Calculated properties

Sr<sub>5</sub>In<sub>4</sub>Sn [No. 123] | r²SCAN | width of the photon-energy range with hyperbolic dispersion 0.00 eV | absorptive part ε<sub>2</sub> of the interband dielectric function averaged from 800 to 2500 nm 23
ZrPd<sub>3</sub>In<sub>2</sub> [No. 164] | r²SCAN | width of the photon-energy range with hyperbolic dispersion 0.00 eV | absorptive part ε<sub>2</sub> of the interband dielectric function averaged from 800 to 2500 nm 34
Y<sub>5</sub>CuS<sub>4</sub> [No. 12] | r²SCAN | width of the photon-energy range with hyperbolic dispersion 0.00 eV | absorptive part ε<sub>2</sub> of the interband dielectric function averaged from 800 to 2500 nm 31
HfZr9Al2 [P4/mmm] | r²SCAN | width of the photon-energy range with hyperbolic dispersion 0.00 eV | absorptive part ε<sub>2</sub> of the interband dielectric function averaged from 800 to 2500 nm 57
Mg<sub>5</sub>Ag<sub>4</sub>Bi [No. 123] | r²SCAN | width of the photon-energy range with hyperbolic dispersion 0.00 eV | absorptive part ε<sub>2</sub> of the interband dielectric function averaged from 800 to 2500 nm 59
RhIrZn<sub>2</sub> [No. 8] | r²SCAN | width of the photon-energy range with hyperbolic dispersion 0.00 eV | absorptive part ε<sub>2</sub> of the interband dielectric function averaged from 800 to 2500 nm 36
BaNiAgP [No. 129] | r²SCAN | width of the photon-energy range with hyperbolic dispersion 0.00 eV | absorptive part ε<sub>2</sub> of the interband dielectric function averaged from 800 to 2500 nm 20
Mg3Ag12In [P4/mmm] | r²SCAN | width of the photon-energy range with hyperbolic dispersion 0.00 eV | absorptive part ε<sub>2</sub> of the interband dielectric function averaged from 800 to 2500 nm 14
Y<sub>2</sub>MgPd<sub>4</sub>Ge<sub>3</sub> [No. 115] | r²SCAN | width of the photon-energy range with hyperbolic dispersion 0.00 eV | absorptive part ε<sub>2</sub> of the interband dielectric function averaged from 800 to 2500 nm 38
Nb<sub>2</sub>V<sub>3</sub>P<sub>2</sub> [No. 12] | r²SCAN | width of the photon-energy range with hyperbolic dispersion 0.00 eV | absorptive part ε<sub>2</sub> of the interband dielectric function averaged from 800 to 2500 nm 47
Ca<sub>4</sub>AgAl<sub>3</sub> [No. 25] | r²SCAN | width of the photon-energy range with hyperbolic dispersion 0.00 eV | absorptive part ε<sub>2</sub> of the interband dielectric function averaged from 800 to 2500 nm 30
PdPt<sub>3</sub>Zn<sub>4</sub> [No. 139] | r²SCAN | width of the photon-energy range with hyperbolic dispersion 0.00 eV | absorptive part ε<sub>2</sub> of the interband dielectric function averaged from 800 to 2500 nm 15
Au<sub>3</sub>Bi<sub>4</sub> [No. 12] | r²SCAN+rVV10 | width of the photon-energy range with hyperbolic dispersion 0.00 eV | absorptive part ε<sub>2</sub> of the interband dielectric function averaged from 800 to 2500 nm 66
Cr4ZnGeC2 [P-6m2] | r²SCAN | width of the photon-energy range with hyperbolic dispersion 0.00 eV | absorptive part ε<sub>2</sub> of the interband dielectric function averaged from 800 to 2500 nm 36
V<sub>4</sub>GeC<sub>2</sub> [No. 166] | r²SCAN | width of the photon-energy range with hyperbolic dispersion 0.00 eV | absorptive part ε<sub>2</sub> of the interband dielectric function averaged from 800 to 2500 nm 39
Sr<sub>3</sub>Ag<sub>2</sub>Sn<sub>7</sub> [No. 10] | r²SCAN | width of the photon-energy range with hyperbolic dispersion 0.00 eV | absorptive part ε<sub>2</sub> of the interband dielectric function averaged from 800 to 2500 nm 51